DFT results

## Ru(0001) (bare) versus SiOCH, represented by methylated amorphous SiO2 with 2.8 Si–CH3 and 1.4 OH per nm², initial uptake of tricarbonyl(trimethylenemethane)ruthenium after the inhibitor 1,2,4-triazole (100 Pa; a full layer wherever it stays), precursor at 10 Pa
transition-state theory on rev-vdW-DF2//r2SCAN+rVV10 (no better than guessing on published processes) results
remark: this method missed its lab check on sticking probabilities; first steps on ideal surfaces, not a film's selectivity; one patch of a glass that a learned potential made; the limits are for a further step that takes 1 s or no time; the slab may have a lower form; this approach missed its lab check on selectivity; uptake on Ru(0001) may be too high; uptake on SiOCH may be too low
lower bound on log10(r_uptake on Ru(0001) / r_uptake on SiOCH) at 250 °C: -0.1
lower bound on log10(r_uptake on Ru(0001) / r_uptake on SiOCH) at 350 °C: -1.4
upper bound on log10 of the uptake-rate ratio, Ru(0001) to SiOCH, at 250 °C: 2.3
upper bound on log10 of the uptake-rate ratio, Ru(0001) to SiOCH, at 350 °C: 4.2

## OH-terminated amorphous HfO2 (6.7 OH nm⁻²), (cyclopentadienyl)trimethoxohafnium adsorbed on a full inhibitor layer of bis(dimethylamino)dimethylsilane (bound by SiMe2(NMe2)2 + H* → SiC4H12N* + C2H7N; 1.7 per nm²), 1.19 nm² cell
optB88-vdW//r2SCAN+rVV10 results
remark: not checked against measurements; one patch of a glass that a learned potential made
adsorption energy of the intact molecule, negative when bound: -1.02 eV

## β-Si3N4 (P63/m), interstitial O, net spin 1 μB at charge -1 and 0 μB at charge -2
HSE06 hybrid DFT results
remark: one charge is never the lowest (negative U); the carrier changes its orbital on the way; one vibration describes it poorly; such barriers missed their lab check, and real ones can be far lower
E_b,n (classical, CC diagram, q = -1 before capture): 0.80 eV
nonradiative electron capture barrier in the Marcus approximation, charge state -1 before capture: 0.41 eV
Marcus activation energy for hole capture by the defect in charge state -2: 0.07 eV

## bimolecular gas-phase exchange TiBr4 + SiCl4 → TiBr3Cl + SiBrCl3
transition-state theory with Eckart tunneling on PBE0-D3(BJ)//ωB97X-D3(BJ) results
remark: not checked against measurements
log₁₀[k_∞(100 °C)/(cm³ molec⁻¹ s⁻¹)]: -31.1
log₁₀[k_∞(200 °C)/(cm³ molec⁻¹ s⁻¹)]: -27.6
log₁₀[k_∞(300 °C)/(cm³ molec⁻¹ s⁻¹)]: -25.3
log₁₀[k_∞(400 °C)/(cm³ molec⁻¹ s⁻¹)]: -23.6